monoclinic HfO2, S_{O}-Y_{Hf} associate, charge 0, spin 1/2, on the O site with 3 Hf at a mean 2.08 Å, about C1 symmetry, nucleus: O with 3 Hf at 2.08 to 2.15 Å, 2.56 Å from the atom with the most spin
functional: PBEsol on HSE06 geometries
remark: this charge is never the stable one
a_iso(¹⁷O): -6.26 MHz
¹⁷O anisotropic hfi parameter (A∥ − a)/2: -6.64 MHz
quadrupolar coupling constant χ of oxygen-17: -1.12 MHz
Voronoi atomic spin population ρ: 0.042 electrons

α-Al2O3, Zn_{Al}-H_{i} associate, charge +2, spin 1, about C1 symmetry, nucleus: O with 3 Al at 1.91 to 2.00 Å, with the most spin
functional: PBEsol on HSE06 geometries
a_iso(¹⁷O): -13.8 MHz
¹⁷O anisotropic hfi parameter (A∥ − a)/2: -42.6 MHz
quadrupolar coupling constant χ of oxygen-17: -7.73 MHz
Voronoi atomic spin population ρ: 0.602 electrons

monoclinic ZrO2 (P21/c), C_{O}-Ge_{Zr} associate, charge -1, spin 1/2, on the O site with 4 Zr at a mean 2.21 Å, about C1 symmetry, nucleus: O with 3 Zr at 2.08 to 2.15 Å, 2.61 Å from the atom with the most spin
functional: r2SCAN on HSE06 geometries
remark: this charge is never the stable one; in a test radical the isotropic part was over 25% off the all-electron value
a_iso(¹⁷O): -27.0 MHz
¹⁷O anisotropic hfi parameter (A∥ − a)/2: -11.6 MHz